Task: estimate the r2SCAN+rVV10 result for Ti3Cu3Sb4 [P3m1].
Answer: energy of formation -0.32 eV per atom

Task: estimate the r2SCAN+rVV10 result for CsBa3PbBi [Pmc21].
Answer: net moment 0.00 μB per atom

Q: What does r²SCAN give for Fe2MoAl [Fm-3m]?
A: The energy of formation is -0.11 eV per atom.

Task: estimate the r²SCAN result for CuGa [P4/mmm].
Answer: volume 14.0 Å³ per atom